First-principles data

DD-RSH-CAM gives Mg$_{2}$LaTaO$_{6}$ (R$\bar{3}$, no. 148) (at 10 GPa) a calculated band gap of 7.19 eV.